{"formula": "α-quartz silica", "sg": "P3221, no. 154", "case": "hydrogen interstitial defect adjacent to a magnesium atom occupying a silicon lattice site, charge -1, C1 symmetry, local vibrational mode: the highest of 3, mainly a stretch of O-H", "xc": "DFT-r2SCAN", "deuterium isotopic shift Δν in the harmonic approximation (D substituted for the defect H) [cm-1]": -946.9, "harmonic H/D frequency ratio with the defect's H replaced by D": 1.374, "change in harmonic vibrational frequency on ¹⁸O labelling of one ¹⁶O lying 0.98 Å from the H of the defect [cm-1]": -11.2}